Simulation summary

[DFT-r2SCAN] hexagonal YbCu2Al (P6_3/mmc, No. 194), (10-13) surface: surface energy per unit area = 1.25 J m-2
[r2SCAN+rVV10] monoclinic Rb3AsTe3 (C2/c, No. 15), (001) surface: surface energy per unit area = 0.30 J m-2
[r2SCAN+rVV10] cubic TlIn3P4 (P-43m, No. 215), (331) surface (remark: may be polar): surface energy per unit area = 0.89 J m-2
[DFT-r2SCAN] hexagonal Lu5Ir3 (P6_3/mcm, No. 193), (10-12) surface: surface energy per unit area = 1.16 J m-2
[DFT-r2SCAN] orthorhombic Sr2CaTi3Pd6Sb6 (Fdd2, No. 43), (010) surface: surface energy per unit area = 0.96 J m-2
[r2SCAN+rVV10] tetragonal Sc4HO2 (P-42m, No. 111), (101) surface: surface energy per unit area = 1.09 J m-2
[DFT-r2SCAN] TiTaO3N (P21), (11-1) surface (remark: may be polar): surface energy per unit area = 1.32 J m-2
[DFT-r2SCAN] Be3AlPSe3 (Pmc21), (120) surface: surface energy per unit area = 0.49 J m-2